We ran DFT (r2SCAN) on ordered Sc0.5In0.5N (No. 31) (uniaxial strain ∥ [001]: +1.6%) and found that its lattice constant a is 3.480 Å, its lattice constant b is 6.892 Å, its lattice constant c is 5.012 Å, its density is 5.187 g/cm³, its mean distance to the nearest neighbour is 2.115 Å and its shortest distance from N to its first shell of neighbours is 2.096 Å.
When Tm3V2Ga6 (Pmmn) is calculated with DFT-PBE, the lattice constant a is 5.604 Å, the lattice constant b is 9.171 Å and the lattice constant c is 8.097 Å.